Calculated properties

Task: estimate the r2SCAN molecular dynamics result for a recoiling Mg atom in MgO (space group Fm-3m) (bonded to 6 O, 184-atom cell at 0 K, kicked along [-1 -0.88 -0.23], 42° from pointing at a bonded neighbour, on a line that passes 0.6 Å from the Mg atom 2.9 Å ahead, one trajectory after a recoil of 74 eV).
Answer: kinetic energy of the struck atom (at 33.76 fs) 1.09 eV, kinetic energy of the struck atom (at 52.21 fs) 0.93 eV, kinetic energy of the struck atom (at 76.34 fs) 1.13 eV, kinetic energy of the struck atom (at 114.14 fs) 0.65 eV, kinetic energy of the struck atom (at 173.23 fs) 0.43 eV and kinetic energy of the struck atom (at 258.32 fs) 0.16 eV

Q: What does r2SCAN+rVV10//rev-vdW-DF2 give for dissociation of adsorbed Ti(CH<sub>3</sub>)Cl<sub>3</sub> into Ti(CH<sub>2</sub>)Cl<sub>3</sub>* and H* on Al-terminated Al<sub>3</sub>Ti(110) bearing 7.1 CH<sub>3</sub> per nm² (surface cell area 1.4 nm²) (remark: the same calculation in rev-vdW-DF2 missed its lab check on clean surfaces' barriers; the layer has a lower arrangement that the search missed; the layer rearranges into a higher form than its reference, and a lower one may exist; the search may have missed a lower arrangement of the layer; the layer is metastable; a lower path may have been missed)?
A: The energy of the transition state relative to the gas-phase reactant is 1.59 eV.

Task: estimate the HSE06 ΔSCF result for a Si atom (bonded to 4 O at 1.56 to 1.87 Å; 1.6 Å from the defect's centre; 4.6 Å into the amorphous SiO2 from the interface) at an O vacancy (charge +2; 5.7 Å into the amorphous SiO2 from the interface) in a stack of (100)-oriented orthorhombic Hf<sub>0.5</sub>Zr<sub>0.5</sub>O<sub>2</sub> on amorphous SiO<sub>2</sub> (remark: atoms' shifts narrowly missed their lab check; one small model of the interface; the alloy is an ordered stand-in; includes a wider rearrangement of the stack; the frozen core made Si's shifts 12% too large in test molecules).
Answer: core-level Si 2p binding-energy shift (relative to the mean line inside the amorphous SiO2 without the defect) 1.74 eV

Q: What does PBEsol ΔSCF on r2SCAN+rVV10 geometries give for a surface Al atom (bonded to 4 N, and to Ga of the adsorbate; 1.0 Å below the adsorbate-free surface's top heavy atom) beside reacted GaEt3 (split into C4H10Ga (on Al and N) and C2H5 (on Al)) on clean AlN(10-10) surface (1.08 nm⁻² coverage) (remark: its lab check passed, but had no case like this; its calibration, in a metal, may not carry over; other products may be lower)?
A: The core-level Al 2p3/2 binding energy (from the vacuum level of the adsorbate-free surface, calibrated to one measured line) is 77.68 eV.

Q: What does optB88-vdW//rev-vdW-DF2 give for the reaction Pt(acac)2* + H* → Pt(acac)* + Hacac* on Pt(111) (Hacac: acetylacetone (enol), acac: acetylacetonate) (remark: the same calculation in rev-vdW-DF2 missed its lab check; the saddle is only one stage's, and another may be higher; DFT didn't follow the whole path)?
A: The activation barrier from the separately adsorbed reactants is 1.39 eV.

Task: estimate the HSE06 result for Se on Si's site near the interface of pseudomorphic Si0.75Ge0.25 on Si(001) (2.1 Å into the Si0.75Ge0.25 from interface 1, at a site bonded to 4 Si, Fermi level at the VBM of Si0.75Ge0.25, against trigonal Se and Si) (remark: one site in one model; not checked against measurements).
Answer: formation energy (charge +2) 0.75 eV, formation energy (charge +1) 1.05 eV and formation energy (charge 0) 1.70 eV

Task: estimate the r2SCAN result for NaCl (sodium chloride) (space group Fm-3m) (fully relaxed (110)[1-10] shear deformation) (remark: not checked against measurements; in r2SCAN an instability sets in before the peak).
Answer: engineering shear strain at the peak stress 21 %

Q: What does r2SCAN+rVV10 give for rocksalt Al<sub>0.75</sub>Sc<sub>0.25</sub>N co-doped with 2.08% Be on the cation sublattice and 2.08% O on the anion sublattice (0 GPa, Al<sub>35</sub>Sc<sub>12</sub>BeN<sub>47</sub>O quasirandom supercell, single configuration) (remark: not checked against measurements)?
A: The lattice constant a is 4.169 Å.

Task: estimate the harmonic transition-state theory on optB88-vdW//rev-vdW-DF2 result for the reaction Rh(C2H4)2(acac)* → Rh(C2H4)(acac)* + C2H4* on Rh(211) precovered with 7.3 CO per nm² (1.78 nm² cell, acac: acetylacetonate) (remark: the same calculation in rev-vdW-DF2 missed its lab check on clean surfaces' barriers; the barrier may be far too high, as the path may not begin at the reactant's lowest pose; a lower path may have been missed; DFT didn't follow the whole path; may be too fast, as any rise to the separated fragments isn't counted).
Answer: log10 of the forward rate constant in s⁻¹ (200 °C) -3.4, log10 of the forward rate constant in s⁻¹ (300 °C) -0.7, log10 of the forward rate constant in s⁻¹ (400 °C) 1.2 and log10 of the reaction probability per collision from the gas (300 °C, if the layer doesn't block it) -4.2

Q: What does r2SCAN on HSE06 geometries give for W on the Hf site paired with a vacancy on the Hf sublattice in monoclinic hafnium oxide (charge -3, spin 1/2, about C1 symmetry, nucleus: O with 3 Hf at 2.08 to 2.27 Å and 1 W at 2.31 Å, 2.31 Å from the atom with the most spin)?
A: The quadrupole coupling eQVzz/h of ¹⁷O is -1.20 MHz and the net spin on the atom (in its Voronoi cell) is 0.027 electrons.

Q: What does RPBE//rev-vdW-DF2 give for Al(CH3)2Cp adsorbed on Al-terminated D023-ZrAl3(110) (remark: the same calculation in rev-vdW-DF2 missed its lab check; some starts fell apart, so it may be short-lived)?
A: The formation energy (against Al(CH3)2Cp(g)) is -0.12 eV and the formation energy (against Al(s), CH4(g) and H2(g)) is 7.69 eV.

Q: What does r2SCAN+rVV10 give for a Cl atom (in Cl3Si; bonded to Si; one of 3 alike) of reacted SiCl4 (split into Cl3Si (on C) and Cl (on C)) on symmetrically dimerized bare diamond(100)(2×1) surface (0.99 nm⁻² coverage) (remark: other products may be lower)?
A: The bond length Cl-Si is 2.04 Å and the height above the adsorbate-free surface's top heavy atom is 2.3 Å.

Task: estimate the TASK on r2SCAN geometries result for Ge-substituted InAlP<sub>2</sub> (P-4m2, 3.12% of In atoms replaced, dopant density 3.4×10²⁰ cm⁻³) (ordered alloy phase, periodic dopants in the neutral charge state, undoped r2SCAN lattice vectors, spin-orbit effects omitted) (remark: not checked against measurements).
Answer: computed mean energy of the majority-spin impurity band in the gap (above the valence band edge) 1.88 eV, computed bottom of the majority-spin impurity band in the gap (above the valence band edge) 1.64 eV, computed top of the majority-spin impurity band in the gap (above the valence band edge) 1.98 eV, filling of the majority-spin impurity band in the gap 97 %, share on Ge of the majority-spin impurity band in the gap 29 % and share on Ge's neighbors of the majority-spin impurity band in the gap 45 %

Q: What does HSE06 (relaxed in HSE06) give for self-trapped holes (a peroxide at charge +2) in amorphous In-Ga-Zn oxide (In:Ga:Zn = 2:1:2) (remark: a learned potential made the glass; not checked against measurements, and a related check on crystals missed)?
A: The standard deviation over sites at the top of the valence band of the effective correlation energy U is 0.31 eV.

Q: What does ωB97M-V/SMD//B3LYP-D4 give for the fifth transition state in the aqueous cleavage of the Ge-O bond of Ge(OH)3-OSiH3 (a cluster model of SiGe's oxide) by oxalic acid (3 further explicit waters, etchant at 1 mol/L, associative path; at this point: H transfer)?
A: The Ge-O Wiberg bond order (bond to the leaving group) is 0.47, the intrinsic atomic orbital charge on the central Ge is 1.70 e and the intrinsic atomic orbital charge on the leaving O is -0.88 e.

Task: estimate the PBEsol result for the IrAl(110)/O-terminated α-quartz SiO<sub>2</sub>(0001) coincidence interface with P substituted on Al sites (one solute per 1.27 nm² of interface, lattice-matched at 10:6 surface cells with a 0° twist, mismatch strain of 1.4% and -0.6% taken up by SiO<sub>2</sub>) (remark: not checked against measurements; an idealized interface, with no sites tried inside the SiO2; the partner has distorted).
Answer: segregation energy from a substitutional site in bulk IrAl (negative if bound) (most stable site) -2.53 eV

Q: What does binary-encounter-Bethe (BEB) theory on Hartree-Fock orbitals with an ωB97M-V threshold give for gaseous FeS (name: iron monosulfide) (remark: not checked against measurements)?
A: The total electron-impact ionization cross section at 10 eV is 0.545 Å², the total electron-impact ionization cross section at 12 eV is 1.70 Å², the total electron-impact ionization cross section at 15 eV is 3.28 Å², the total electron-impact ionization cross section at 20 eV is 5.11 Å², the total electron-impact ionization cross section at 30 eV is 7.14 Å² and the total electron-impact ionization cross section at 50 eV is 8.28 Å².

Q: What does RPBE//r2SCAN+rVV10 give for the reaction O(surface) + H2S(g) → S(surface) + H2O(g) on initially bare tetragonal SrTiO3(001), TiO2-ended, after replacing 14.9 O per nm² by S (1.21 nm² cell) (remark: not checked against measurements; a rebuilt layer, which a real surface needn't reach)?
A: The mean reaction energy (from zero up to this coverage) is 0.08 eV and the mean reaction energy (from 9.9 per nm² up to this coverage) is 0.20 eV.

Q: What does r2SCAN-D4//rev-vdW-DF2 give for solid Mg2(C9H20NSi)4 (C9H20NSi has SMILES C[Si](C)(C)[N-]C1CCCCC1) (1 formula unit per primitive cell of the P-1 molecular crystal) (remark: the same calculation in rev-vdW-DF2 missed its lab check on differences between like compounds; melting and decomposition are ignored; this method overstates metal-organics' vapor pressures, on average over tenfold; a very soft mode may overstate the entropy and pressure)?
A: The log10 of the vapor pressure in Pa (25 °C) is -10.8, the log10 of the vapor pressure in Pa (225 °C) is 2.0, the log10 of the vapor pressure in Pa (275 °C) is 3.7, the log10 of the vapor pressure in Pa (325 °C) is 5.2 and the sublimation temperature at a vapor pressure of 1 Torr is 502 K.

Task: estimate the optB88-vdW//rev-vdW-DF2 result for H<sub>2</sub>* + Br* → HBr* + H* on Mo(321) predosed to 7.2 Br per nm² (surface cell area 1.11 nm²) (remark: the same calculation in rev-vdW-DF2 missed its lab check on clean surfaces' barriers; the barrier may be too high, as the path starts above the reactants' lowest state; the layer rearranges into a higher form than its reference, and a lower one may exist; only an estimate, as no saddle converged).
Answer: activation barrier from the separately adsorbed reactants 2.66 eV and reverse activation barrier from the separately adsorbed products 1.83 eV

Q: What does r2SCAN ΔSCF on r2SCAN+rVV10 geometries give for a surface Ti atom (bonded to H and 8 Si, and to Si of the adsorbate; level with the adsorbate-free surface's top heavy atom) beside intact adsorbed SiH2 on TiSi<sub>2</sub>(001) (Strukturbericht C54, clean surface) (0.64 nm⁻² coverage) (remark: its lab check passed, but had no case like this; the thin slab distorts; the surface is metastable, as it has a lower form)?
A: The core-level Ti 2p3/2 binding-energy shift (relative to the substrate's own line) is 0.41 eV, the initial-state part of the Ti 2p3/2 shift (relative to the substrate's own line) is 0.74 eV and the final-state (screening) part of the Ti 2p3/2 shift (relative to the substrate's own line) is -0.33 eV.

Q: What does PBEsol give for P on a lattice site paired with Sn on a lattice site in Ge (germanium) (at the measured lattice, charge +1, C3v symmetry, local vibrational mode: the highest of 2, 2-fold degenerate)?
A: The harmonic wavenumber (64-site cell, one k-point) is 333 cm-1.

Task: estimate the PBEsol result for ZrO<sub>2</sub> (Pca2₁) (coherent (nucleation-free) switching through Pbcm, oxygen shifting across the cation planes, (011) film, -2% biaxial strain) (remark: not checked against measurements).
Answer: switching barrier 129.8 meV per formula unit and spontaneous polarization (half the charge switched along c) 64.7 μC/cm²

Q: What does rev-vdW-DF2 give for an ordered monolayer of the phosphonic acid C7H9O3P (R-PO(OH)2 → RPO3H* + H*, R = benzyl, H* on a surface anion) on pristine (001) facet of monoclinic-phase WO<sub>3</sub> (remark: this kind of calculation missed its lab check; at one density or more, protons moved, so the layer isn't quite the equation's product)?
A: The packing density with the lowest energy per molecule (out of 1.84 and 3.69) is 3.69 molecules/nm².